First-principles data

At the PBEsol level, a (10-11)-oriented surface of TaGe2 (tantalum digermanide) (space group P6222) shows a γ_surf of 1.64 J m⁻².